## Y2TiPt3Ga4 in P-4m2, #115
r²SCAN results
average partial charge on yttrium by Bader partitioning: 1.79 e
average partial charge on titanium by Bader partitioning: 1.28 e
average partial charge on platinum by Bader partitioning: -1.67 e
average partial charge on gallium by Bader partitioning: 0.04 e

## V3Pd2Pt3 in Immm, #71
r²SCAN results
average partial charge on vanadium by Bader partitioning: 1.23 e
average partial charge on palladium by Bader partitioning: -0.36 e
average partial charge on platinum by Bader partitioning: -0.99 e

## Y4PdGa3 in Pmm2, #25
r²SCAN results
average partial charge on yttrium by Bader partitioning: 1.59 e
average partial charge on palladium by Bader partitioning: -1.87 e
average partial charge on gallium by Bader partitioning: -1.49 e

## chalcopyrite BeSnAs2
r²SCAN results
average partial charge on beryllium by Bader partitioning: 1.57 e
average partial charge on tin by Bader partitioning: 0.80 e
average partial charge on arsenic by Bader partitioning: -1.19 e

## K2TlYO4 in P2/m, #10
r²SCAN results
average partial charge on potassium by Bader partitioning: 0.82 e
average partial charge on thallium by Bader partitioning: 1.47 e
average partial charge on yttrium by Bader partitioning: 2.20 e
average partial charge on oxygen by Bader partitioning: -1.32 e

## Sc2Zn3Ga4 in Cmce, #64
r²SCAN results
average partial charge on scandium by Bader partitioning: 1.46 e
average partial charge on zinc by Bader partitioning: -0.27 e
average partial charge on gallium by Bader partitioning: -0.53 e

## Bi2(CO3)3 in I213
r²SCAN results
average partial charge on bismuth by Bader partitioning: 2.16 e
average partial charge on carbon by Bader partitioning: 2.37 e
average partial charge on oxygen by Bader partitioning: -1.27 e

## KNa2PuCl6 in R3
r2SCAN+U results
average partial charge on potassium by Bader partitioning: 0.87 e
average partial charge on sodium by Bader partitioning: 0.89 e
average partial charge on plutonium by Bader partitioning: 2.07 e
average partial charge on chlorine by Bader partitioning: -0.79 e

## Bi2MnF12 in P1, #1
r2SCAN+U results
average partial charge on bismuth by Bader partitioning: 2.66 e
average partial charge on manganese by Bader partitioning: 2.28 e
average partial charge on fluorine by Bader partitioning: -0.63 e

## BaYNiO4 in I4mm, #107
r2SCAN+U results
average partial charge on barium by Bader partitioning: 1.53 e
average partial charge on yttrium by Bader partitioning: 2.22 e
average partial charge on nickel by Bader partitioning: 1.38 e
average partial charge on oxygen by Bader partitioning: -1.28 e

## ScZn12 in I4/mmm, #139
r²SCAN results
average partial charge on scandium by Bader partitioning: 1.52 e
average partial charge on zinc by Bader partitioning: -0.13 e

## BaSrBiSbO6 in R3, #146
r²SCAN results
average partial charge on barium by Bader partitioning: 1.58 e
average partial charge on strontium by Bader partitioning: 1.64 e
average partial charge on bismuth by Bader partitioning: 1.98 e
average partial charge on antimony by Bader partitioning: 3.00 e
average partial charge on oxygen by Bader partitioning: -1.37 e

## TlCa2ScBr8 in P2/m, #10
r2SCAN+rVV10 results
average partial charge on thallium by Bader partitioning: 0.69 e
average partial charge on calcium by Bader partitioning: 1.58 e
average partial charge on scandium by Bader partitioning: 1.94 e
average partial charge on bromine by Bader partitioning: -0.72 e

## K3NaZr2O6 in C2/m, #12
r²SCAN results
average partial charge on potassium by Bader partitioning: 0.82 e
average partial charge on sodium by Bader partitioning: 0.86 e
average partial charge on zirconium by Bader partitioning: 2.60 e
average partial charge on oxygen by Bader partitioning: -1.42 e

## YbPd5Al2 in I4/mmm, #139
r²SCAN results
average partial charge on ytterbium by Bader partitioning: 1.51 e
average partial charge on palladium by Bader partitioning: -1.09 e
average partial charge on aluminum by Bader partitioning: 1.97 e

## Y2Rh2Pd in P4/mbm
r²SCAN results
average partial charge on yttrium by Bader partitioning: 1.68 e
average partial charge on rhodium by Bader partitioning: -1.25 e
average partial charge on palladium by Bader partitioning: -0.86 e